DFT results

With DFT-r2SCAN, we obtain for Gd on Ge's site in zinc-blende GeSi a number of unpaired spins in the +1 charge state (4f electrons not counted) of 0.0, a number of unpaired spins in the 0 charge state (4f electrons not counted) of 1 and a number of unpaired spins in the -1 charge state (4f electrons not counted) of 0.0.

With DFT-r2SCAN, we obtain for the Gd_Zr defect in orthorhombic PbZrO3 a number of unpaired spins in the 0 charge state (4f electrons not counted) of 1 and a number of unpaired spins in the -1 charge state (4f electrons not counted) of 0.0.

Calculations on the Gd_Zr defect in ZrSiO4 (#141) with DFT-r2SCAN yield a number of unpaired spins in the 0 charge state (4f electrons not counted) of 1 and a number of unpaired spins in the -1 charge state (4f electrons not counted) of 0.0.

With r2SCAN+rVV10, we obtain for the Gd_W defect in tungstenite (WS2) (#194) (remark: the spin is unsure) a number of unpaired spins in the -2 charge state (4f electrons not counted) of 1 and a number of unpaired spins in the -3 charge state (4f electrons not counted) of 0.0.

With DFT-r2SCAN, we obtain for Er on Hf's site in monoclinic HfO2 (P21/c) a number of unpaired spins in the +1 charge state (4f electrons not counted) of 0.0, a number of unpaired spins in the 0 charge state (4f electrons not counted) of 1 and a number of unpaired spins in the -1 charge state (4f electrons not counted) of 0.0.

With DFT-r2SCAN, we obtain for an Er-for-Cu substitution in cubic Cu2O (red copper oxide) (Pn-3m) a number of unpaired spins in the +2 charge state (4f electrons not counted) of 0.0, a number of unpaired spins in the +1 charge state (4f electrons not counted) of 1 and a number of unpaired spins in the 0 charge state (4f electrons not counted) of 0.0.

With DFT-r2SCAN, we obtain for the Er_Mg defect in periclase (MgO) a number of unpaired spins in the +1 charge state (4f electrons not counted) of 0.0 and a number of unpaired spins in the 0 charge state (4f electrons not counted) of 1.

With DFT-r2SCAN, we obtain for the Gd_Si defect in Si2CN4 (#41) a number of unpaired spins in the +3 charge state (4f electrons not counted) of 0.0, a number of unpaired spins in the 0 charge state (4f electrons not counted) of 1 and a number of unpaired spins in the -1 charge state (4f electrons not counted) of 0.0.

Calculations on the Er_W defect in 2H-WSe2 (#194) with r2SCAN+rVV10 (remark: the spin is unsure) yield a number of unpaired spins in the -2 charge state (4f electrons not counted) of 1 and a number of unpaired spins in the -3 charge state (4f electrons not counted) of 0.0.